| Formula | Symmetry | Case | Method | Result |
|---|---|---|---|---|
| CrHf3Pt12 | P4/mmm | - | DFT-r2SCAN | EFG tensor eigenvalue Vzz for Cr -2.08 ×10²¹ V/m²; ηQ(Cr) 0.00; magnitude of e²qQ/h at the Cr site 7.53 MHz; highest zero-field quadrupole resonance frequency of the Cr nuclei 3.76 MHz |
| La2OScZn | P4/mmm | - | DFT-r2SCAN | average volume of lanthanum atoms by Bader partitioning 26.3 Å3; average volume of scandium atoms by Bader partitioning 18.2 Å3; average volume of zinc atoms by Bader partitioning 30.9 Å3; average volume of oxygen atoms by Bader partitioning 12.5 Å3 |
| Hf5NbSi4 | P4/m | - | DFT-r2SCAN | mean imaginary dielectric constant ε₂ due to interband transitions at wavelengths of 800 to 2500 nm 27 |
| Au2PdZn7 | P3m1 | - | DFT-r2SCAN | electron occupation of the 4d subshell per palladium atom 9.6; occupied Pd 4d band centre relative to EF -3.37 eV; electron occupation of the 5d subshell per gold atom 9.8; occupied Au 5d band centre relative to EF -5.08 eV; electron occupation of the 3d subshell per zinc atom 10; occupied Zn 3d band centre relative to EF -7.67 eV |
| IrNb2Ta | P42/mmc | - | DFT-r2SCAN | imaginary part of the interband dielectric function at 3 eV 20; imaginary part of the interband dielectric function at 5 eV 12 |
| Cr4SnTe8 | R-3m | 119Sn Mössbauer effect | r2SCAN+rVV10 | tin isomer shift referenced to SnO2 or CaSnO3 3.27 mm/s; electric quadrupole splitting at the tin nucleus 0.47 mm/s; EFG tensor eigenvalue Vzz for Sn -5.72 ×10²¹ V/m²; ηQ(Sn) 0.00 |
| ordered Mg0.8Zn0.2Au | P4/mmm | - | DFT-r2SCAN | real part of the dielectric function at 633 nm -28; imaginary part of the relative permittivity at 633 nm 17 |
| Cu6NiSr2Zn | C2/m | - | DFT-r2SCAN | reflectivity for light of wavelength 450 nm 60 %; reflectivity for light of wavelength 550 nm 60 %; reflectivity for light of wavelength 633 nm 60 %; reflectivity for light of wavelength 650 nm 60 % |
| Ir5MnNb2 | Amm2 | - | DFT-r2SCAN | magnitude of ms(Mn) with SOC 3.47 Bohr magnetons |
| Cm4TiO4Se4 | C2/m | - | DFT-r2SCAN | mean atomic volume 20.4 A^3/atom |
| AsPt5Zn | P4/mmm | - | DFT-r2SCAN | average volume of platinum atoms by Bader partitioning 17.4 Å3; average volume of zinc atoms by Bader partitioning 9.8 Å3; average volume of arsenic atoms by Bader partitioning 12.8 Å3 |
| Nb2NiRh | P4/mmm | - | DFT-r2SCAN | formation energy -0.30 eV atom⁻¹ |
| MoNbSi | P-62m | - | DFT-r2SCAN | CIELAB lightness 81; CIE a* 0.00; b* (CIELAB color) 2; C* (CIELAB color) 2 |
| ITeV | P21/m | - | r2SCAN+rVV10 | in-plane conduction-band effective mass 4.6 m₀; electron DOS mass mde 4.7 m₀; effective density of states at the conduction band edge at room temperature 2.6e+20 cm^-3; E(next same-spin CB) − E(lowest CB) 0.00 eV; E_CBM(opposite spin) − E_CBM 0.66 eV; hole mass 1.4 m₀ |
| BCr12P3 | P1 | - | DFT-r2SCAN | total magnetic moment per atom 0.01 Bohr magnetons per atom |
| C12H16Br2CuN4O4 | P21/c | - | r2SCAN+rVV10 | energy above the convex hull 173 meV atom⁻¹; cohesive energy per atom 4.66 eV atom⁻¹; ρ_calc 2.05 g/cm3 |
| F6NaRbSn | P-31c | - | r2SCAN+SOC | band gap Eg including spin-orbit coupling (r2SCAN) 6.53 eV |
| Au6CaSb2 | C2/m | 121Sb Mössbauer effect | DFT-r2SCAN | Sb IS vs. InSb -1.36 mm/s; Mössbauer quadrupole coupling of antimony -3.74 mm/s; EFG tensor eigenvalue Vzz for Sb 8.53 ×10²¹ V/m²; ηQ(Sb) 0.80 |
| PdPtCu2 | Cmmm | - | DFT-r2SCAN | palladium 4d density of states at the Fermi energy per eV per palladium atom 0.48; platinum 5d density of states at the Fermi energy per eV per platinum atom 0.78; copper 3d density of states at the Fermi energy per eV per copper atom 0.32 |
| CeAg3Br8 | R-3m | - | r2SCAN+rVV10 | average Bader charge of Ag 0.58 e; average Bader charge of Ce 2.04 e; average Bader charge of Br -0.47 e |
| Mg2InVN4 | Pmn21 | - | DFT-HSE06 | calculated band gap 3.53 eV |
| AgK2S4Ta | Fddd | - | r2SCAN+rVV10 | mean energy of the filled sulfur 3p states measured from the valence band edge -2.08 eV |
| AsCsF6Fe | C2 | - | r2SCAN+U shifted to the HSE06 gap | long-wavelength refractive index 1.53; clamped-ion dielectric permittivity ε(∞) 2.34; real refractive index (589 nm) 1.55; Δn (long-wavelength limit) 0.073; Δn at 589 nm 0.079; Abbe value 43 |
| Li3O8PtTl3 | R-3m | - | DFT-r2SCAN | electron DOS mass mde 0.57 m₀; effective density of states at the conduction band edge at room temperature 1.1e+19 cm^-3; energy distance from the lowest conduction band to the next 1.86 eV; hole mass 3.8 m₀; mh* (DOS) 5.4 m₀; effective density of states in the valence band at room temperature 3.1e+20 cm^-3 |